Computed values

| compound | space group | case | theory | remark | axial ⁹¹Zr hyperfine coupling b (A∥ = a + 2b) [MHz] |
|---|---|---|---|---|---|
| HfZrO4 | Pc | Al on Zr's site next to a vacancy of O, polar orthorhombic phase, Hf and Zr in alternate (001) planes, charge +2, spin 1/2, on the O site with 2 Hf and 2 Zr at a mean 2.19 Å, about C1 symmetry, nucleus: Zr with 7 O at 2.04 to 2.51 Å, 2.51 Å from the atom with the most spin | DD-PBE0 on HSE06 geometries | the isotropic part lacks core polarization | -0.33 |
| monoclinic zirconium oxide | - | $\mathrm{H_{i}}$-$\mathrm{F_{i}}$ complex, charge +1, spin 1/2, about C1 symmetry, nucleus: Zr with 7 O at 2.06 to 2.27 Å, 3.06 Å from the atom with the most spin | PBEsol on HSE06 geometries | the isotropic part lacks core polarization | -0.20 |